DFT results

Within r2SCAN+rVV10, the reaction O-Mg(C5H5)* + O3 → O-Mg(C5H5O3)* (oxidant's insertion; following O-H* + MgCp2 → O-Mg(C5H5)* + CpH; the grafted Mg is bonded to one O and one OH of the surface) on α-cristobalite SiO2(101) with 4.9 single silanols per nm² (1.63 nm² cell) (remark: other bonds change too; the saddle covers only part of the step; the saddle may be that of another motion) is found to have a distance between C and O at the transition state, the shorter of two bonds the reaction forms of 1.42 angstrom, a distance between C and O at the transition state, the longer of two bonds the reaction forms of 2.67 angstrom and a lower bound on the TS imaginary frequency of 384 cm-1.